Task: estimate the transition-state theory on rev-vdW-DF2//r²SCAN+rVV10 result for the reaction MoO2Cl2 → MoO2Cl* + Cl* at a full inhibitor layer of pyridine (bound by pyridine → C5H4N* + ½ H2; 4.5 per nm²) on bare TiN(100) slab (at a gas pressure of 10 Pa, in a 1.78 nm² simulation cell) (remark: not checked against measurements; from a constrained structure, not a true saddle; the top may be a constrained point on the way into the layer; with estimated vibrations).
Answer: log10 of the rate constant of the reverse reaction in s⁻¹ at 400 °C 4.3